DFT results

* CaLa2Pt2 [P4/mbm, tetragonal]: r²SCAN ΔE_f -1.03 eV atom⁻¹
* Al6As5P [R3, rhombohedral]: HSE06 ΔE_f -0.65 eV atom⁻¹
* Mo3NbW2 [Cmmm, orthorhombic]: HSE06 (remark: doubtful: it includes the strain energy of another functional's geometry) ΔE_f -0.06 eV atom⁻¹
* HgMgTe2 [C2/c, monoclinic]: PET-MAD-S 1.6 (machine-learned potential) ΔE_f -0.57 eV atom⁻¹
* PbS5Sr4 [I4/m, tetragonal]: r²SCAN ΔE_f -2.11 eV atom⁻¹
* SrCo2N2 [I4/mcm]: HSE06 ΔE_f 0.00 eV atom⁻¹
* GeHfSi2Ti2Zr3 [Amm2, orthorhombic]: r²SCAN ΔE_f -0.80 eV atom⁻¹
* C7Hf3Ti4 [R-3m, rhombohedral]: r2SCAN+SOC (remark: doubtful: it includes the strain energy of another functional's geometry) ΔE_f -1.04 eV atom⁻¹
* CrRh5V2 [Amm2, orthorhombic]: r²SCAN (remark: not the ground state) ΔE_f -0.34 eV atom⁻¹
* AgGaSc2 [P4/mmm, tetragonal]: LDA (remark: doubtful: it includes the strain energy of another functional's geometry) ΔE_f -0.50 eV atom⁻¹
* C3Ti2Zr [I4/mmm, tetragonal]: r²SCAN ΔE_f -0.97 eV atom⁻¹
* Co3IrMo12 [Fm-3, cubic]: PBEsol ΔE_f 0.02 eV atom⁻¹